Simulation summary

hexagonal Ba3ScTe5 in P63/mcm, #193 | r²SCAN+rVV10 | ΔH_f -1.83 eV/atom
(11-22)-oriented hexagonal Pd3Pb2Sb surface in P63/mmc, #194 | DFT (PBEsol) (remark: perhaps lowered by a distortion) | surface energy per unit area 0.88 J/m^2
(001)-oriented tetragonal WMo2Tc3Al surface in P4/mmm, #123 | r2SCAN meta-GGA | surface energy per unit area 2.46 J/m^2
titanium dioxide-II, carriers: both | PBEsol, with the gap widened to HSE06's | electronic dielectric constant with a scissor shift to the HSE06 band gap 6.0 | static dielectric constant ε_0 with a scissor correction to the HSE06 gap 69.0